Calculated properties

| formula | symmetry | case | method | remark | result |
|---|---|---|---|---|---|
| monoclinic HfO2 | P21/c | interstitial Ir, charge 0, spin 1/2, about C1 symmetry, nucleus: O with 3 Hf at 2.13 to 2.22 Å and 1 Ir at 2.15 Å, 2.15 Å from the atom with the most spin | PBEsol on HSE06 geometries | this charge is never the stable one | isotropic part of the ¹⁷O hyperfine tensor -38.1 MHz; anisotropic part b of the ¹⁷O hyperfine interaction (A∥ = a_iso + 2b) -20.9 MHz; C_Q(¹⁷O) -3.93 MHz; Voronoi spin population of the atom 0.131 electrons |
| a-Si2N2O slab carrying 1.7 NH2, 3.4 OH and 3.4 NH per nm² of surface | - | etch step (*NH)(*O)SiF2 + HCl(g) → (*NH)SiClF2 + *OH (HCl breaking the Si-O back bond; once the site has reacted with 1 HF), Si site (starting bonds F 1.58, F 1.60, O 1.62, N 1.68 Å) whose 1.62 Å bond is broken, cell area 1.18 nm² | r2SCAN+rVV10 | not checked against measurements; its edge-sharing tetrahedra may be unusually reactive; one patch of a glass that a learned potential made; one site of one small amorphous model; the surface is metastable, as it has a lower form | E_rxn (product minus isolated reactants) 0.11 eV |
| tetragonal (P42/nmc) Hf0.5Zr0.5O2 with Ba on 3.12% of the cation sites and compensating vacancies on 1.56% of the O sites | - | clamped to the polar phase's (111) plane at +1% biaxial strain, in its own lowest orientation, one quasi-random Zr16Hf15BaO63 cell | r²SCAN | the same calculation in r2SCAN+rVV10 missed its lab check; the tetragonal cell is distorted, and is tetragonal only on average | ΔE relative to the polar Pca2_1 film 51.4 meV per formula unit |
| cleavage of HCN* into CH* and N* on the Al/Cu-terminated (101) surface of θ-phase CuAl2 | - | - | rev-vdW-DF2 | the surface itself rearranges | C-N bond length in the transition state (breaking bond) 2.07 Å; imaginary frequency of the transition state (magnitude, rigid slab) 257 cm-1; net QTAIM charge on the adsorbate in the transition state -3.22 e; zero-point energy correction to the forward activation energy -0.06 eV |
| amorphous oxide of Ga and Zn in the atomic ratio 1:1 | - | O atom (bonded to 1 Ga and 2 Zn; to 1 Ga and 3 Zn without the defect; 3.14 Å from the defect) at an O vacancy (charge 0; the missing O was bonded to 1 Ga and 3 Zn; nearest metals Zn at 1.4 Å, Zn at 1.8 Å, Zn at 2.1 Å, Ga at 2.2 Å and Ga at 3.5 Å) | LAK on r2SCAN geometries | such values missed their lab check; a learned potential made the glass | ¹⁷O quadrupole coupling constant (C_Q) 3.70 MHz |
| wurtzite AlN | - | Be_Al–Be_Al center, charge -1, spin 1/2, about Cs symmetry, nucleus: N with 4 Al at 1.88 to 1.91 Å, 2.89 Å from the atom with the most spin, mean of 2 alike | r2SCAN on HSE06 geometries | - | ¹⁴N nuclear quadrupole coupling constant 0.13 MHz; Voronoi spin population of the atom 0.034 electrons |
| amorphous In2O3 | - | O atom (bonded to 3 In; 2.04 Å from the defect) at an O vacancy (charge +2; the missing O was bonded to 3 In; nearest metals In at 2.2 Å, In at 2.3 Å, In at 2.4 Å, In at 3.1 Å and In at 3.2 Å) | LAK on r2SCAN geometries | such values missed their lab check; a learned potential made the glass; the sign means little, as η is near 1 | ¹⁷O quadrupole coupling constant (C_Q) 3.73 MHz |
| short-circuited Ru(0001)/ZrO2(100)/Ru(0001) capacitor with a tetragonal (P42/nmc) film | - | 8 cation planes thick, clamped to the polar phase's lattice, pseudocubic indices, fourfold axis in the plane along the polar phase's long axis, hcp Ru strained to fit the film, abrupt single-domain model | RPBE on r2SCAN+rVV10 geometries | the same calculation in HSE06 missed its lab check; the electrode is strained by up to 5.5%; the film's middle turned polar | average electron Schottky barrier of the top and bottom interfaces 1.32 eV; (Φ_p,top + Φ_p,bottom)/2 2.60 eV |
| beta-Ga2O3 | - | Fe_Ga–Mg_Ga center, charge -1, spin 5/2, on the Ga site with 6 O at a mean 2.00 Å and the Ga site with 6 O at a mean 2.00 Å, about C1 symmetry, nucleus: O with 2 Ga at 1.83 to 1.84 Å and 1 Fe at 1.98 Å, 1.98 Å from the atom with the most spin | r2SCAN on HSE06 geometries | - | C_Q(¹⁷O) 5.68 MHz; Voronoi spin population of the atom 0.114 electrons |
| Be_Ta substitutional defect in amorphous Ir45Ta55 | - | mean value over the sites sampled | RPBE on r2SCAN geometries | not checked against measurements; a learned potential made the glass; only 2 sites gave a value; sites were chosen for an easy hop of the host's atom | binding energy of the solute–V_Ta pair at neighbouring sites (positive = bound) -0.83 eV; migration barrier into a neighboring Ta vacancy 0.44 eV |
| Pt(111)-(2×2)-O (θ = 1/4, fcc sites) | - | C atom (in C9H9O3Ru; bonded to O and Ru, and to Pt of the surface; C-O 1.17 Å, C-Ru 2.00 Å, C-surface Pt 2.04 Å) of the adsorbed product of the step Ru(dmbd)(CO)3 → C9H9O3Ru* + H* (Ru(dmbd)(CO)3 dissociates at a C-H bond of one of the diene's methyls; dmbd = 2,3-dimethylbutadiene), at a coverage of 0.94/nm² | r2SCAN ΔSCF on r2SCAN+rVV10 geometries | its lab check passed, but had no case like this; the program warned about the relaxation's electronic state; the product may have lower forms | E_B(C 1s) (E_F = 0, calibrated to one experimental line) 286.13 eV |
| HfZrO4 | Pc | Si on Hf's site, net spin 0 μB at charge 0 and 1 μB at charge -1, in a metastable form at charge -1 | HISS | it has rearranged away from the named sites; from an extrapolated curve; such values missed their lab check | E(q = -1, R_eq of q = 0) − E(q = -1, R_eq of q = -1) 0.97 eV; Huang–Rhys factor in charge state -1, starting from the geometry of charge state 0 18 |